Simulation summary

Calculations on L10 TiGa (P4/mmm, tetragonal) with r2SCAN meta-GGA yield a ρ_a(300 K) of 12 uOhm cm and a c-axis resistivity at room temperature of 27 uOhm cm.

Calculations on hexagonal YAuSn (P63mc, hexagonal) with PBEsol + SOC yield a ρ_a(300 K) of 37 uOhm cm and a c-axis resistivity at room temperature of 100 uOhm cm.